1. a free-standing (011) film of 8 cation layers cut from polar orthorhombic (Pca21) Hf0.5Zr0.5O2, polar axis c, Hf and Zr in alternate planes, with 2 H2O taken up on each face per 37 Å² cell: r2SCAN+rVV10 (remark: not checked against measurements; it may have no barrier to the lower form; sensitive to the arrangement of H; only metastable; the k-mesh can miss a band edge) E_vac − E_CBM(bulk) at the positive polar face 0.23 eV, electron affinity of the P− face measured from the bulk EC 2.37 eV
2. slab model of the monoclinic ZrO2 (001) surface (P21/c, free-standing, 6 cation layers), clean film held at +1.5% biaxial lattice strain: one-shot HSE06 on r2SCAN+rVV10 orbitals and geometries (remark: not checked against measurements; the k-mesh can miss a band edge) electron affinity E_vac − EC (bulk EC, avg. of both faces) 2.96 eV
3. freestanding HfO2 membrane with (101) faces and 8 cation layers, derived from the polar oIII polymorph (Pca2_1), clean slab at +3% equibiaxial strain, polar axis along [001]: r2SCAN+rVV10 (remark: not checked against measurements; it may have no barrier to the lower form; only metastable; the k-mesh can miss a band edge) E_vac − E_CBM(bulk) at the positive polar face 1.07 eV, electron affinity of the P− face measured from the bulk EC 2.52 eV